DFT results

formula & symmetry & theory & result \\
\hline
LaTaPt2Sn2 & Pmn21 & DFT-r2SCAN & La 5d orbital occupancy per atom 2.3; occupied La 5d band centre relative to the VBM -2.33 eV; La 4f orbital occupancy per atom 0.2; occupied La 4f band centre relative to the VBM -2.21 eV; Ta 5d orbital occupancy per atom 3.8; occupied Ta 5d band centre relative to the VBM -2.74 eV \\
C2H2N4O3 & P21/c & r²SCAN+rVV10 & C 2p orbital occupancy per atom 1.8; occupied C 2p band centre relative to the VBM -6.05 eV; H 1s orbital occupancy per atom 0.5; occupied H 1s band centre relative to the VBM -8.56 eV; O 2p orbital occupancy per atom 4.5; occupied O 2p band centre relative to the VBM -3.31 eV \\
Ba7Cl2F12 & P-6 & DFT-r2SCAN & Ba 5p orbital occupancy per atom 5.9; occupied Ba 5p band centre relative to the VBM -8.99 eV; Cl 3p orbital occupancy per atom 5.8; occupied Cl 3p band centre relative to the VBM -0.35 eV; F 2p orbital occupancy per atom 5.8; occupied F 2p band centre relative to the VBM -1.43 eV \\
GaSbCl6 & P21/c & r²SCAN+rVV10 & Ga 4s orbital occupancy per atom 0.9; occupied Ga 4s band centre relative to the VBM -7.95 eV; Ga 4p orbital occupancy per atom 1.5; Sb 5s orbital occupancy per atom 1.9; occupied Sb 5s band centre relative to the VBM -6.76 eV; Sb 5p orbital occupancy per atom 2.0 \\
CaMg2Cu4 & I4/mmm & DFT-r2SCAN & Cu 3d orbital occupancy per atom 9.9; mean energy of the filled copper 3d states measured from the Fermi level -2.98 eV \\
NaDySe2 & R-3m & r²SCAN+rVV10 & Dy 5d orbital occupancy per atom 1.8; Se 4p orbital occupancy per atom 4.9; occupied Se 4p band centre relative to the VBM -1.71 eV \\
half-Heusler LiZnAs & F-43m & DFT-r2SCAN & Zn 3d orbital occupancy per atom 10; occupied Zn 3d band centre relative to the VBM -7.31 eV; As 4s orbital occupancy per atom 1.7; occupied As 4s band centre relative to the VBM -11.10 eV; As 4p orbital occupancy per atom 4.8; occupied As 4p band centre relative to the VBM -2.81 eV \\
YNi4Ge & Cmmm & DFT-r2SCAN & Y 4d orbital occupancy per atom 2.2; mean energy of the filled yttrium 4d states measured from the Fermi level -2.85 eV; Ni 3d orbital occupancy per atom 8.9; mean energy of the filled nickel 3d states measured from the Fermi level -1.96 eV; Ge 4s orbital occupancy per atom 1.4; mean energy of the filled germanium 4s states measured from the Fermi level -9.94 eV \\